Calculated properties

r2SCAN meta-GGA predicts that the (10-10) surface of Hf2S (space group P63/mmc) has a surface energy of 1.8 J/m2.
r²SCAN, without spin-orbit coupling, over all directions predicts that Mg5SeS4 (space group R-3m) has a mean electron effective mass of 0.35 m_e.
r2SCAN meta-GGA gives Zr8Ge7MoO32 (space group I-4) a formation energy of -2.8 eV/atom.
r2SCAN meta-GGA predicts that Sr24MnIr7O48 (space group P-1) has a density of 6.32 g/cm³, an energy above competing phases of 15 meV/atom and a cohesive energy of 5.23 eV/atom.
r2SCAN meta-GGA predicts that a N interstitial defect (N(i)) in FeMn2Ge3 (space group Cmmm) has a binding energy of one added N atom of -1.50 eV, a volume that one added N atom takes up of 10.4 Å³ and a change of the cell's net moment with one N atom added of 1.26 μB.
GGA-PBEsol gives IrTi3N (space group Cmcm) a shear modulus of 109 GPa and a Young's modulus of 280 GPa.
the study of doping limits (r²SCAN, against HSE06's band edges) gives SnIn5Sb3Te (space group P1) a n-type doping limit below the conduction-band bottom of -0.33 eV, a p-type doping limit above the valence-band top of 0.27 eV and a lower doping limit of -0.33 eV.
r²SCANh predicts that Zn3Te2Se (space group Cc) has a volume of 26 Å³/atom.
r2SCAN meta-GGA predicts that Al2SeS2 (space group Cc) has a formation energy of -1.2 eV/atom.
r2SCAN meta-GGA predicts that SrLiP (space group P6_3/mmc) has a density of 3.13 g/cm³, an energy above competing phases of -69 meV/atom and a cohesive energy of 3.41 eV/atom.
r²SCAN+rVV10 gives BiNa3O4 (space group P2/c) a net magnetic moment of 0.0 μB/atom.
r²SCAN+rVV10 gives LAMOX (La2Mo2O9) (space group P1) a bulk modulus of 92 GPa.
r2SCAN meta-GGA gives AuLaS2 (space group Pbcm) a bulk modulus of 53 GPa.
r²SCAN+rVV10 predicts that the SbAsTeSe2 (0001) surface (space group R3m) has a surface energy of 0.2 J/m2.
HSE06 hybrid DFT gives SnAu2SrSe4 (space group I222) a formation energy of -0.8 eV/atom.
r2SCAN meta-GGA predicts that the (331) surface of ScTaRu2 (space group Fm-3m) has a surface energy of 2.7 J/m2.
r²SCAN+U gives SnTi3O8 (space group Immm) a shear modulus of 112 GPa and a Young's modulus of 287 GPa.
r2SCAN meta-GGA predicts that the Ni2MgSi2 (001) surface (space group I4/mmm) (spin-restricted) has a surface energy of 1.4 J/m2.
r²SCAN+rVV10 gives SnBiO2Cl (space group I4mm) a density of 7.05 g/cm³, an energy above competing phases of 45 meV/atom and a cohesive energy of 4.07 eV/atom.
r2SCAN meta-GGA predicts that Cr7Nb6 (space group R-3m) (remark: the magnetic order is undecided) has a net magnetic moment of 0.0 μB/atom.
r²SCAN+rVV10 predicts that interstitial H in MgHg2Se3 (space group Imm2) (remark: may include the filling of a band) has a binding energy of one added H atom of -1.12 eV.
GGA-PBEsol gives SnTi2CaO6 (space group Pmn2_1) a bulk modulus of 113 GPa.
r2SCAN meta-GGA predicts that the IrCo3 (211) surface (space group Pm-3m) has a surface energy of 2.6 J/m2.
r2SCAN meta-GGA predicts that ThFeCo4Si3 (space group P63/m) (remark: the magnetic order is undecided) has a net magnetic moment of 0.1 μB/atom.
HSE06 hybrid DFT gives antifluorite rubidium monoxide (space group Fm-3m) a computed band gap of 2.7 eV.
r2SCAN meta-GGA gives Al3ZnHf2 (space group R-3m) a mean surface energy of the equilibrium shape of 1.91 J/m², a flatness of the equilibrium shape of 1, an elongation of the equilibrium shape of 1.11, a sphericity of the equilibrium shape of 0.97 and a formation energy of a 5 nm particle of -0.252 eV per atom.
an optimally tuned hybrid (PBE-based, with a spin-orbit correction) predicts that thallium pyrovanadate (Tl4V2O7) (space group P-3m1) has a computed excess of the least direct gap over the band gap, by the optimally tuned hybrid of 0.00 eV.
derived from HSE06, and from the study of self-trapping (r²SCAN, with the carrier's self-interaction removed), with any spin-orbit correction predicts that HfLaSbO6 (space group P312) has a computed band gap, with any spin-orbit shift, less the depth of the self-trapped hole's level of 3.10 eV.
r2SCAN meta-GGA gives the L12 Pt3Y (111) surface (space group Pm-3m) a work function of 4.3 eV.
r²SCAN+rVV10 predicts that Ti4VSi3 (space group I4/mcm) has a volume of 15 Å³/atom.
r²SCAN+rVV10 predicts that ScSbS3 (space group Pnma) has a density of 3.80 g/cm³, an energy above competing phases of 1 meV/atom and a cohesive energy of 4.50 eV/atom.
r²SCAN+rVV10 predicts that the Al5Ca (21-30) surface (space group P6/mmm) has a work function of 3.8 eV.